Simulation summary

- elementary step Ti(CH<sub>3</sub>)Cl<sub>3</sub>* → TiCl<sub>3</sub>* + CH<sub>3</sub>* on the Si-terminated C54-TiSi<sub>2</sub>(111) slab bearing 8.8 additional Si adatoms per nm², cell cross-section 1.36 nm^2: harmonic transition-state theory on optB88-vdW//rev-vdW-DF2 (remark: the same calculation in rev-vdW-DF2 missed its lab check on clean surfaces' barriers; may be too fast, as any rise to the separated fragments isn't counted) log10 of the forward rate constant in s⁻¹ at 200 °C 9.0, log10 of the forward rate constant in s⁻¹ at 300 °C 9.5, log10 of the forward rate constant in s⁻¹ at 400 °C 9.9, log10 of the reactive uptake coefficient per gas-surface collision at T = 300 °C -2.2
- the reaction Ni(CH2CHCH2)2* → Ni(CH2CHCH2)* + CH2CHCH2* on Ni-terminated δ-Ni2Si(100) (axes b < a < c) precovered with 7.6 H per nm², 1.05 nm² cell: harmonic transition-state theory on RPBE//rev-vdW-DF2 (remark: may be too fast, as any rise to the separated fragments isn't counted) log10 of the forward rate constant in s⁻¹ at 200 °C 12.4, log10 of the forward rate constant in s⁻¹ at 300 °C 12.5, log10 of the forward rate constant in s⁻¹ at 400 °C 12.5, log10 γ (reaction probability per gas-phase collision with the surface, no blocking by the layer, 300 °C) -0.4
- the reaction Si2H6* → SiH3SiH2* + H* on Si-terminated tetragonal WSi2(112) precovered with 4.0 N(CH3)2 per nm², 1.24 nm² cell: harmonic transition-state theory on RPBE//rev-vdW-DF2 (remark: the reactant is unbound in this method, so this means little) log10 of the forward rate constant in s⁻¹ at 200 °C -2.6, log10 of the forward rate constant in s⁻¹ at 300 °C -0.2, log10 of the forward rate constant in s⁻¹ at 400 °C 1.5
- reaction MoHCp(CO)3* + H* → MoH(CO)3* + CpH* on Mo(110) precovered with 11.4 H per nm², cell cross-section 1.75 nm^2: harmonic transition-state theory on optB88-vdW//rev-vdW-DF2 (remark: the same calculation in rev-vdW-DF2 missed its lab check on clean surfaces' barriers; it may split as it lands; the barrier may be far too high, as the path may not begin at the reactant's lowest pose; the path's real top is probably higher; only an estimate, as no saddle converged; may be too fast, as any rise to the separated fragments isn't counted) log10 of the forward rate coefficient in s⁻¹ per surface site at 200 °C, for unit coverages of the reactants -28.2, log10 of the forward rate coefficient in s⁻¹ per surface site at 300 °C, for unit coverages of the reactants -20.7, log10 of the forward rate coefficient in s⁻¹ per surface site at 400 °C, for unit coverages of the reactants -15.4
- decomposition of SiH<sub>3</sub>N(CH<sub>3</sub>)<sub>2</sub>* to N(CH<sub>3</sub>)<sub>2</sub>* + SiH<sub>3</sub>* on amidinate-covered Ni/Si-terminated NiSi(111) at 1.3 iPr-amd/nm², 1.54 nm² cell, iPr-amd: N,N'-diisopropylacetamidinate: harmonic transition-state theory on RPBE//rev-vdW-DF2 (remark: an adsorbed state may be short-lived; only an estimate, as no saddle converged; may be too fast, as any rise to the separated fragments isn't counted; the reactant is unbound in this method, so this means little) log10 of the forward rate constant in s⁻¹ at 200 °C 11.3, log10 of the forward rate constant in s⁻¹ at 300 °C 11.6, log10 of the forward rate constant in s⁻¹ at 400 °C 11.8
- the reaction C2H4* → CH2CH* + H* on Al/Ru-terminated RuAl(110): harmonic transition-state theory on r2SCAN+rVV10//rev-vdW-DF2 (remark: the same calculation in rev-vdW-DF2 missed its lab check on barriers; the slab's lower magnetic state isn't used) log10 of the forward rate constant in s⁻¹ at 200 °C 11.3, log10 of the forward rate constant in s⁻¹ at 300 °C 11.6, log10 of the forward rate constant in s⁻¹ at 400 °C 11.8, log10 of the site-normalized backward rate constant in s⁻¹ at unit coverages, 300 °C 8.2, log10 of the reactive uptake coefficient per gas-surface collision at T = 300 °C 0.0
- dissociation of adsorbed Al(CH<sub>2</sub>CHCH<sub>2</sub>)(CH<sub>3</sub>) into adsorbed Al(CH<sub>3</sub>) and CH<sub>2</sub>CHCH<sub>2</sub> on the Al-terminated Ni<sub>2</sub>Al<sub>3</sub>(10-11) surface: harmonic transition-state theory on optB88-vdW//rev-vdW-DF2 (remark: the same calculation in rev-vdW-DF2 missed its lab check on barriers) log10 of the forward rate constant in s⁻¹ at 200 °C 10.2, log10 of the forward rate constant in s⁻¹ at 300 °C 10.6, log10 of the forward rate constant in s⁻¹ at 400 °C 11.0, log10 of the site-normalized backward rate constant in s⁻¹ at unit coverages, 300 °C 4.1
- reaction Al(C2H5)3Cl* + ZrCpCl2* → Zr(C2H5)CpCl2* + Al(C2H5)2Cl* on Al-terminated D023-ZrAl3(110): harmonic transition-state theory on rev-vdW-DF2 (remark: this method missed its lab check on barriers; further bonds break past the saddle) log10 of the forward rate coefficient in s⁻¹ per surface site at 200 °C, for unit coverages of the reactants -3.0, log10 of the forward rate coefficient in s⁻¹ per surface site at 300 °C, for unit coverages of the reactants -0.5, log10 of the forward rate coefficient in s⁻¹ per surface site at 400 °C, for unit coverages of the reactants 1.3
- reaction Hf(cyclo[CCHCHCHCH])Cp(NH)* → Hf(cyclo[CCHCHCHCH])(Cp)* + NH* on Hf/N-terminated HfN(100): harmonic transition-state theory on r2SCAN+rVV10//rev-vdW-DF2 (remark: the same calculation in rev-vdW-DF2 missed its lab check on barriers) log10 of the forward rate constant in s⁻¹ at 200 °C -12.5, log10 of the forward rate constant in s⁻¹ at 300 °C -8.2, log10 of the forward rate constant in s⁻¹ at 400 °C -5.2, log10 of the site-normalized backward rate constant in s⁻¹ at unit coverages, 300 °C 6.9
- decomposition of surface-bound RhCl(PF3)2 to surface-bound Rh(PF3)2 and Cl on Rh(111) with 10.2 coadsorbed O atoms per nm², cell cross-section 1.57 nm^2: harmonic transition-state theory on RPBE//rev-vdW-DF2 (remark: the barrier may be too high, as the path starts above the reactants' lowest state; may be too fast, as any rise to the separated fragments isn't counted) log10 of the forward rate constant in s⁻¹ at 200 °C 5.8, log10 of the forward rate constant in s⁻¹ at 300 °C 7.1, log10 of the forward rate constant in s⁻¹ at 400 °C 8.0, log10 γ (reaction probability per gas-phase collision with the surface, no blocking by the layer, 300 °C) -11.4
- SiH<sub>2</sub>I<sub>2</sub>* → SiHI<sub>2</sub>* + H* over Si-terminated CoSi<sub>2</sub>(111) in the presence of 3.6 CO per nm², cell cross-section 1.12 nm^2: harmonic transition-state theory on rev-vdW-DF2 (remark: this method missed its lab check on clean surfaces' barriers) log10 of the forward rate constant in s⁻¹ at 200 °C 6.3, log10 of the forward rate constant in s⁻¹ at 300 °C 7.4, log10 of the forward rate constant in s⁻¹ at 400 °C 8.1, log10 of the site-normalized backward rate constant in s⁻¹ at unit coverages, 300 °C 2.4, log10 γ (reaction probability per gas-phase collision with the surface, no blocking by the layer, 300 °C) -4.7
- reaction iPr-dad* → CH3CH(CH3)NCHCH* + CH3CH(CH3)N* on Al-terminated NiAl(100), iPr-dad: 1,4-diisopropyl-1,4-diazabutadiene: harmonic transition-state theory on RPBE//rev-vdW-DF2 log10 of the forward rate constant in s⁻¹ at 200 °C 7.2, log10 of the forward rate constant in s⁻¹ at 300 °C 8.3, log10 of the forward rate constant in s⁻¹ at 400 °C 9.1, log10 of the site-normalized backward rate constant in s⁻¹ at unit coverages, 300 °C -3.0, log10 of the reactive uptake coefficient per gas-surface collision at T = 300 °C 0.0
- SiHCl<sub>3</sub>* dissociation to SiCl<sub>3</sub>* and H* on the Co/Si-terminated CoSi(100) surface at a preadsorbed CH<sub>2</sub>CHCH<sub>2</sub> coverage of 3.4 nm⁻², cell cross-section 1.17 nm^2: harmonic transition-state theory on RPBE//rev-vdW-DF2 (remark: the layer rearranges into a higher form than its reference, and a lower one may exist; may be too fast, as any rise to the separated fragments isn't counted; the reactant is unbound in this method, so this means little) log10 of the forward rate constant in s⁻¹ at 200 °C 12.3, log10 of the forward rate constant in s⁻¹ at 300 °C 12.5, log10 of the forward rate constant in s⁻¹ at 400 °C 12.7
- the reaction Ru(hfac)2(CO)2* → Ru(hfac)(CO)2* + hfac* on Ru(0001) precovered with 3.8 CO per nm², 1.59 nm² cell, hfac: hexafluoroacetylacetonate: harmonic transition-state theory on optB88-vdW//rev-vdW-DF2 (remark: the same calculation in rev-vdW-DF2 missed its lab check on clean surfaces' barriers; a lower path may have been missed; DFT didn't follow the whole path; an earlier saddle may be higher; may be too fast, as any rise to the separated fragments isn't counted) log10 of the forward rate constant in s⁻¹ at 200 °C 8.1, log10 of the forward rate constant in s⁻¹ at 300 °C 9.2, log10 of the forward rate constant in s⁻¹ at 400 °C 9.9, log10 γ (reaction probability per gas-phase collision with the surface, no blocking by the layer, 300 °C) 0.0
- scission of surface-bound CH<sub>3</sub>C(C)(CH<sub>2</sub>)NH<sub>2</sub> into surface-bound CH<sub>3</sub>C(CH<sub>2</sub>)NH<sub>2</sub> and a carbon adatom on Pt(111): harmonic transition-state theory on RPBE//rev-vdW-DF2 log10 of the forward rate constant in s⁻¹ at 200 °C 10.1, log10 of the forward rate constant in s⁻¹ at 300 °C 10.8, log10 of the forward rate constant in s⁻¹ at 400 °C 11.4, log10 of the site-normalized backward rate constant in s⁻¹ at unit coverages, 300 °C 7.5
- the reaction SiCH3* + H* → CH4* + Si* on Si/Ti-terminated Ti5Si3(0001): harmonic transition-state theory on optB88-vdW//rev-vdW-DF2 (remark: the same calculation in rev-vdW-DF2 missed its lab check on barriers; the program warned about an electronic state; a stray imaginary mode, so a lower structure may lie near; a lower path, on which other bonds change too, may exist; a much lower path may exist) log10 of the forward rate coefficient in s⁻¹ per surface site at 200 °C, for unit coverages of the reactants -27.6, log10 of the forward rate coefficient in s⁻¹ per surface site at 300 °C, for unit coverages of the reactants -20.2, log10 of the forward rate coefficient in s⁻¹ per surface site at 400 °C, for unit coverages of the reactants -15.0, log10 of the site-normalized backward rate constant in s⁻¹ at unit coverages, 300 °C -10.3
- bond scission of adsorbed CH<sub>2</sub>CHCH that gives CHCHCH* and H* on iridium (100): harmonic transition-state theory on rev-vdW-DF2 (remark: this method missed its lab check on barriers) log10 of the forward rate constant in s⁻¹ at 200 °C 12.8, log10 of the forward rate constant in s⁻¹ at 300 °C 12.9, log10 of the forward rate constant in s⁻¹ at 400 °C 12.9, log10 of the site-normalized backward rate constant in s⁻¹ at unit coverages, 300 °C 7.2
- elementary step ScI<sub>3</sub>(ads) + H(ads) → ScI<sub>2</sub>(ads) + HI(ads) on Al<sub>3</sub>Sc(111) (Al/Sc termination) precovered with 10.3 H atoms/nm², cell cross-section 1.16 nm^2: harmonic transition-state theory on RPBE//rev-vdW-DF2 (remark: the path's real top is probably higher; only an estimate, as no saddle converged; may be too fast, as any rise to the separated fragments isn't counted) log10 of the forward rate coefficient in s⁻¹ per surface site at 200 °C, for unit coverages of the reactants -8.1, log10 of the forward rate coefficient in s⁻¹ per surface site at 300 °C, for unit coverages of the reactants -4.1, log10 of the forward rate coefficient in s⁻¹ per surface site at 400 °C, for unit coverages of the reactants -1.3
- MoOBr<sub>4</sub>_ads → MoBr<sub>4</sub>_ads + O_ads on silicon-terminated Mo<sub>5</sub>Si<sub>3</sub>(110): harmonic transition-state theory on RPBE//rev-vdW-DF2 (remark: the barrier may be far too high, as the path may not begin at the reactant's lowest pose) log10 of the forward rate constant in s⁻¹ at 200 °C 4.3, log10 of the forward rate constant in s⁻¹ at 300 °C 5.8, log10 of the forward rate constant in s⁻¹ at 400 °C 6.9, log10 of the site-normalized backward rate constant in s⁻¹ at unit coverages, 300 °C 1.2, log10 of the reactive uptake coefficient per gas-surface collision at T = 300 °C 0.0
- reaction Al(EtCp)Cl* → Al(EtCp)* + Cl* on Al/Co-terminated CoAl(110): harmonic transition-state theory on r2SCAN+rVV10//rev-vdW-DF2 (remark: the same calculation in rev-vdW-DF2 missed its lab check on barriers; an adsorbate's ring lies on the surface, and has nearly left its metal; the barrier may be too low, as DFT didn't follow the whole path; the slab's lower magnetic state isn't used) log10 of the forward rate constant in s⁻¹ at 200 °C 2.4, log10 of the forward rate constant in s⁻¹ at 300 °C 4.1, log10 of the forward rate constant in s⁻¹ at 400 °C 5.3
- SiH<sub>4</sub>* dissociation into SiH<sub>3</sub>* and H* on the Si-terminated (112) surface of tetragonal MoSi<sub>2</sub> with 16.9 preadsorbed F atoms per nm², cell cross-section 1.24 nm^2: harmonic transition-state theory on rev-vdW-DF2 (remark: this method missed its lab check on clean surfaces' barriers; the surface itself rearranges; the layer has a lower arrangement that the search missed; the layer rearranges into a higher form than its reference, and a lower one may exist; may include a further rebuilding of the surface) log10 of the forward rate constant in s⁻¹ at 200 °C -6.9, log10 of the forward rate constant in s⁻¹ at 300 °C -3.8, log10 of the forward rate constant in s⁻¹ at 400 °C -1.7
- surface reaction ZrF<sub>4</sub>* + SiCl<sub>3</sub>* → ZrF<sub>3</sub>* + SiCl<sub>3</sub>F* on an Si-terminated (021) slab of ZrSi<sub>2</sub> (axes c < a < b): harmonic transition-state theory on rev-vdW-DF2 (remark: this method missed its lab check on barriers; further bonds break past the saddle) log10 of the forward rate coefficient in s⁻¹ per surface site at 200 °C, for unit coverages of the reactants 1.3, log10 of the forward rate coefficient in s⁻¹ per surface site at 300 °C, for unit coverages of the reactants 3.4, log10 of the forward rate coefficient in s⁻¹ per surface site at 400 °C, for unit coverages of the reactants 4.9, log10 of the site-normalized backward rate constant in s⁻¹ at unit coverages, 300 °C 10.3
- reaction Hf(N(CH3)2)3(Cp)* → Hf(N(CH3)2)2(Cp)* + N(CH3)2* on Si-terminated HfSi(210) (axes b < c < a): harmonic transition-state theory on optB88-vdW//rev-vdW-DF2 (remark: the same calculation in rev-vdW-DF2 missed its lab check on barriers; DFT didn't follow the whole path) log10 of the forward rate constant in s⁻¹ at 200 °C 7.8, log10 of the forward rate constant in s⁻¹ at 300 °C 8.5, log10 of the forward rate constant in s⁻¹ at 400 °C 9.0, log10 of the site-normalized backward rate constant in s⁻¹ at unit coverages, 300 °C -3.8, log10 of the reactive uptake coefficient per gas-surface collision at T = 300 °C 0.0
- fragmentation of surface-bound Si<sub>3</sub>H<sub>8</sub> into SiH<sub>3</sub>SiH<sub>2</sub> and SiH<sub>3</sub> adsorbates on Si-terminated Mo<sub>3</sub>Si(110) after preadsorption of 14.8 × 10¹⁴ F atoms/cm², cell cross-section 1.35 nm^2: harmonic transition-state theory on rev-vdW-DF2 (remark: this method missed its lab check on clean surfaces' barriers; the surface itself rearranges; the layer rearranges into a lower form than its reference; it may split as it lands; the layer has a lower arrangement that the search missed; counts from the reactant's rearranged layer; the top may be too high, as its layer is in a higher form than the reactant's; may include a further rebuilding of the surface; the barrier may be too low, as DFT didn't follow the whole path; an earlier saddle may be higher) log10 of the forward rate constant in s⁻¹ at 200 °C -22.0, log10 of the forward rate constant in s⁻¹ at 300 °C -16.3, log10 of the forward rate constant in s⁻¹ at 400 °C -12.4